r2SCAN predicts that ordered Cs0.25Rb0.25K0.5I (P2/m) has a shortest distance from Cs to its first shell of neighbours of 3.801 Å and a longest distance from Cs to its first shell of neighbours of 3.806 Å.